Calculated properties

Within DFT (PBE), trigonal Sc5AlN6 (space group P31m) is found to have a transverse speed of sound in a polycrystal of 4.391 km/s and an elastic Debye temperature of 621.5 K.
Sn3SiGe2O12 (space group P2) was studied in MACE-MPA-0 (machine-learned potential), where its transverse speed of sound in a polycrystal equals 1.992 km/s and its elastic Debye temperature equals 258.0 K.